At the GGA-PBEsol level, the (11-20) face of magnesium silver germanide Mg4Ag3Ge [No. 166] (9.3 Å thick) shows an electron work function of 3.99 eV.

At the DFT-LDA level, a two-dimensional (2D) nanosheet of SbSeCl [No. 156] (N = 4 layers) (remark: doubtful) shows an electron work function of 4.71 eV.

At the r²SCAN level, a (11-20)-oriented intermetallic NiPtBi2 surface [No. 164] (8.5 Å thick) shows an electron work function of 4.37 eV.

According to r²SCAN+rVV10, a (100)-oriented intermetallic Fe7Ir surface [No. 139] (10.1 Å thick) has an electron work function of 4.97 eV.

At the r²SCAN level, a (10-11)-oriented intermetallic V7Fe6 surface [No. 166] (8.0 Å thick) (remark: doubtful) shows an electron work function of 3.96 eV.

According to GGA-PBEsol, the (100) surface of UCoP2 [P4/nmm] (3.7 Å film) has an electron work function of 4.39 eV.

At the r²SCAN level, a (10-10)-oriented intermetallic TaMo7 surface [No. 166] (3.9 Å thick) shows an electron work function of 4.09 eV.

According to HSE12, the (11-20) surface of La2PtAl [R3m] (13.6 Å film) has an electron work function of 3.28 eV.

At the r²SCAN level, an aluminum-on-titanium substitution in a sheet of hafnium titanium telluride HfTi2Te6 (1 out of 8) shows an electron work function of 5.12 eV.

At the r²SCAN level, a film with its surfaces parallel to the (10-11) planes of intermetallic Ta6Al7 (~13 Å thick, outermost Al replaced by Si) shows an electron work function of 3.92 eV.

At the GGA-PBEsol level, the (100) surface of Co2Pt [C2/m] (3.9 Å film) shows an electron work function of 4.82 eV.

At the r²SCAN+rVV10 level, a (001)-oriented intermetallic LaNiCu2 surface [No. 2] (12.0 Å thick) shows an electron work function of 4.04 eV.